Simulation summary

[PBEsol] Pd5GeP in P4/mmm: wavenumber of the lowest-lying optical phonon at the Brillouin zone centre (negative if imaginary) = 80.01 cm-1
[r2SCAN+D3(BJ)] HfSe3 in P21/m: wavenumber of the lowest-lying optical phonon at the Brillouin zone centre (negative if imaginary) = 49.40 cm-1
[r2SCAN] Cs2Li2Cd2Te3Se in C2, no. 5: wavenumber of the lowest-lying optical phonon at the Brillouin zone centre (negative if imaginary) = 40.27 cm-1, average electronic part of the relative permittivity = 5.103, isotropically averaged refractive index n(λ → ∞) = 2.259
[PBEsol] LiAl2 in Fm-3m, no. 225: wavenumber of the lowest-lying optical phonon at the Brillouin zone centre (negative if imaginary) = 204.1 cm-1
[r2SCAN+rVV10] W2O2I7Br in P1, no. 1: wavenumber of the lowest-lying optical phonon at the Brillouin zone centre (negative if imaginary) = 38.12 cm-1
[PBEsol] Y3As2Bi in P-3m1, no. 164: wavenumber of the lowest-lying optical phonon at the Brillouin zone centre (negative if imaginary) = 83.79 cm-1
[r2SCAN] MgGa2Se4 in P-42m: wavenumber of the lowest-lying optical phonon at the Brillouin zone centre (negative if imaginary) = 81.44 cm-1
[r2SCAN] RbScTe2 in P63/mmc, -0.8% biaxial strain in the (0001) plane: wavenumber of the lowest-lying optical phonon at the Brillouin zone centre (negative if imaginary) = 32.04 cm-1, average electronic part of the relative permittivity = 6.959, isotropically averaged refractive index n(λ → ∞) = 2.638
[HSE06] Cd2AsI in I-42d, no. 122, at the lattice parameters of Cd2AsBr: wavenumber of the lowest-lying optical phonon at the Brillouin zone centre (negative if imaginary) = 22.58 cm-1
[rVV10] BiSbSTe2 in Cm, -1% uniaxial strain along [010]: wavenumber of the lowest-lying optical phonon at the Brillouin zone centre (negative if imaginary) = 23.73 cm-1
[PBEsol] HfZrMo2Si2 in Cm, no. 8: wavenumber of the lowest-lying optical phonon at the Brillouin zone centre (negative if imaginary) = 126.6 cm-1, λep = 0.233, electronic MFP λe (T = 300 K) = 6.003 nm
[HSE06] Na2LiRhH6 in P-3m1, no. 164, (0001) biaxial strain, ε∥ = +1.6%, ε⊥ = 0: wavenumber of the lowest-lying optical phonon at the Brillouin zone centre (negative if imaginary) = -56.00 cm-1